intermetallic Ni₂PdCuIn₂ (P6̄m2)
functional: DFT-HSE06
bulk modulus: 131 GPa

strontium tin fluoride (SrSnF₆) (R3̄)
functional: PET-MAD-S 1.6 (machine-learned potential)
remark: doubtful: it relaxed to a cell whose proportions differ from the given one's by over 8%
bulk modulus: 6 GPa

Hg₅ZnS₂Te₄ (Cm)
functional: PET-OMat-S (machine-learned potential)
bulk modulus: 39 GPa

intermetallic NbRh₂Co (P4/mmm)
functional: DFT-PBEsol
bulk modulus: 274 GPa

In2PAs (R-3m)
functional: GFN1-xTB (tight binding)
bulk modulus: 50 GPa

intermetallic PtNi₇ (P6̄m2)
functional: EAM (force field)
bulk modulus: 186 GPa

intermetallic Ir₅Ag (P4/mmm)
functional: PET-OMAD-S (machine-learned potential)
bulk modulus: 284 GPa

intermetallic Ir₇Zn (Fm3̄m)
functional: PET-MAD-S 1.6 (machine-learned potential)
bulk modulus: 271 GPa

B₂Al₄As₅P (P3m1)
functional: DFT-r2SCAN
bulk modulus: 88 GPa

intermetallic CaAg₆Pb₂ (P4/mmm)
functional: DFT-r2SCAN
bulk modulus: 59 GPa

intermetallic Ir₇Hg (Fm3̄m), cell parameters taken from Ir₇In
functional: PET-OMAD-S (machine-learned potential)
bulk modulus: 302 GPa

Au₂AsPS₈ (P4̄)
functional: MACE-MPA-0 (machine-learned potential)
bulk modulus: 17 GPa

Nb3In (P4/mmm)
functional: vdW-DF2
bulk modulus: 119 GPa

Cr2MoVN4 (P-6m2), P-6m2 order with 9% unlike pairs
functional: PET-OMat-S (machine-learned potential)
bulk modulus: 319 GPa

lithium niobium fluoride (LiNbF₆) (R3̄)
functional: SevenNet-l3i5 (machine-learned potential)
remark: doubtful
bulk modulus: 27 GPa

intermetallic PtNi (Pmmn)
functional: SevenNet-l3i5 (machine-learned potential)
bulk modulus: 193 GPa

intermetallic HfMo₅ (Cmmm)
functional: DFT-r2SCAN
bulk modulus: 234 GPa

rubidium cadmium lead telluride (Rb₂CdPbTe₄) (I4̄2m), cell parameters taken from Rb₂CdGeTe₄
functional: DFT-PBEsol
bulk modulus: 21 GPa

ZrTlAl2 (P4/mmm)
functional: MACE-MPA-0 (machine-learned potential)
bulk modulus: 88 GPa

Li₂TlAsI₆ (R3̄)
functional: MACE-MPA-0 (machine-learned potential)
bulk modulus: 10 GPa

CsNa₂PO₄ (I4̄2m)
functional: PET-MAD-S 1.6 (machine-learned potential)
bulk modulus: 51 GPa

intermetallic VCo₃ (I4/mmm)
functional: DFT-PBEsol
bulk modulus: 234 GPa

SrCu₂GeSe₄ (I4̄2m)
functional: SevenNet-l3i5 (machine-learned potential)
bulk modulus: 40 GPa

Co2Pd3Ni4 (C2/m)
functional: EAM (force field)
bulk modulus: 158 GPa